formula & symmetry & method & volume [Å3/atom] \\
\hline
cubic Al$_4$PN$_3$ & P$\bar{4}$3m & DFT (PBE) & 13.0 \\